First-principles data

| formula | symmetry | theory | formation energy [eV/atom] |
|---|---|---|---|
| ScNi4Si3 | Amm2 | r2SCAN meta-GGA | -0.7 |
| Ba2CuCoN2 | P2_1/c | r2SCAN meta-GGA | -0.5 |